Compound	Space group	System	Method	Remark	Result
SnHgS	P3m1	-	HSE06	-	calculated smallest direct gap 1.103 eV; harmonic mean of the directional hole effective masses 0.425 m₀
AgTi2	I4/mmm	Bi_Ag, 1 out of 9	LDA	-	density of states within about 0.4 eV of the Fermi energy 0.934 states/eV per atom
AuIn	Cmcm	(001) surface, 12.8 Å film	HSE06	doubtful: it includes the strain energy of another functional's geometry	surface energy γ 0.8 J/m^2
InZnScY(110) surface	F-43m	5.0 Å thick film	MS1	-	density of states within about 0.2 eV of the Fermi energy 1.317 states/eV per atom
ordered Mg0.25Cd0.5Hg0.25Se	I-42m	-	PBEsol	-	polycrystalline shear modulus in the Voigt-Reuss-Hill approximation 14.90 GPa; polycrystalline Young's modulus (Hill) 40.70 GPa; elastic stiffness constant C11 61.22 GPa; elastic stiffness constant C12 44.52 GPa
Mo2WS5Te	Cm	two-dimensional crystal, 2 layers thick	r2SCAN+D3(BJ)	-	average nearest-neighbour interatomic distance 2.433 Å; thickness excluding van der Waals radii 10.05 Å; mean interlayer spacing ⟨d⟩ 6.512 Å
zinc-blende BePo(110) surface	F-43m	10.3 Å thick film	HISS+SOC	-	ionization potential 4.7 eV
Au6RuHf2(001) surface	C2/m	12.4 Å thick film	MVS	-	density of states within about 0.2 eV of the Fermi energy 0.348 states/eV per atom
AlAgY	P3m1	Cu_Ag, 1 out of 18	PBEsol	-	density of states within about 0.4 eV of the Fermi energy 0.636 states/eV per atom
GaAl2In3As3Sb3	P31m	-	r2SCAN	-	atomic volume 29 Å^3/atom
Ga2Ni2Ba	Cmcm	B_i^0, calculated in a cell of 30 atoms	r2SCAN	-	maximum host-atom displacement Δr_max 1.099 Å
Mg3SSe2(001) surface	Immm	11.4 Å thick film	HISS	-	ionization potential 5.9 eV